When neutral oxygen in an interstitial position in sudovikovite (PtSe₂) (27-site supercell) is calculated with optB86b-vdW, the density of states within about 0.4 eV of the Fermi energy is 0.226 states/eV per atom.
When SnPbHgO₂Cl₂ in Cm is calculated with GGA-PBEsol, the average electron effective mass is 0.50 mₑ.